According to r2SCAN+rVV10 with HSE06 band edges, Fm-3m ScN(100) on Pmc21 AlGaN2(010) [wurtzite (10-10)] has a valence band lineup (ScN measured from AlGaN2) of 1.78 eV and a conduction band lineup (ScN measured from AlGaN2) of -1.68 eV. At the r2SCAN+rVV10 with dielectric-dependent hybrid r2SCAN band edges level, F-43m GaSb(110) on F-43m CdSe(110) shows a valence band lineup (GaSb measured from CdSe) of 1.63 eV. According to r2SCAN+rVV10 with HSE06 band edges, triclinic HfZrO4 (101) [baddeleyite (-101)]/monoclinic HfO2 (10-1) has a valence band lineup (HfZrO4 measured from HfO2) of 0.04 eV and a conduction band lineup (HfZrO4 measured from HfO2) of -0.26 eV. According to r2SCAN+rVV10 with HSE06 band edges, F-43m ZnS(110) on Ima2 Ca2Ga2O5(010) has a valence band lineup (ZnS measured from Ca2Ga2O5) of 1.18 eV and a conduction band lineup (ZnS measured from Ca2Ga2O5) of 0.58 eV.